Computed values

- In4TeSeS2 [Pm], sheet, 1 layer: r²SCAN+D4 (remark: doubtful: it includes the strain energy of another functional's geometry) formation enthalpy -0.6 eV atom⁻¹
- TiMoFe2 [P4/mmm], (110) surface, 6.3 Å film: LDA work function 4.4 eV
- ordered W0.5Mo0.5N [Imm2, orthorhombic], (100) surface plane, 7.1 Å film: GGA-PBEsol mean nearest-neighbour distance 2.105 Å, film thickness measured between the outermost atomic centers 5.546 Å, min. internuclear distance 2.045 Å
- NiCoGe2 [Pmn2_1, orthorhombic], (010) surface plane, 5.3 Å film: GGA-PBE mean nearest-neighbour distance 2.379 Å, film thickness measured between the outermost atomic centers 4.597 Å, min. internuclear distance 2.366 Å